Calculated properties

film of Ti$_{3}$Pd$_{5}$ on Si(001) by DFT-r2SCAN → interfacial energy -0.10 J/m²
film of HfSi$_{2}$ on Si(110), with segregated Be by DFT-r2SCAN → interfacial energy 1.10 J/m²